DFT results

compound, case, theory, remark, result
amorphous SiO2 with 4.1 OH per nm², "C atom (in a molecule with no bond to the surface; bonded to 3 H and O) of intact adsorbed SiMe3(OMe), coverage 0.69 per nm²", r2SCAN ΔSCF on r2SCAN+rVV10 geometries, "its lab check passed, but had no case like this; one small patch, and a learned potential made the glass; the surface is metastable, as it has a lower form", "C 1s core ionization energy (relative to the vacuum level of the surface with no adsorbate, calibrated using one experimental peak) 291.74 eV"
adsorbate-free Ru(0001), "C atom (bonded to 2 H, C and Al) of intact adsorbed AlEt3, coverage 0.99 × 10¹⁴ cm⁻²", PBEsol ΔSCF on r2SCAN+rVV10 geometries, "its lab check passed, but had no case like this; partly dissociated, with a bond stretched by over 18%", binding energy Eb of the carbon 1s level with respect to the Fermi energy after calibration to one experimental line 283.54 eV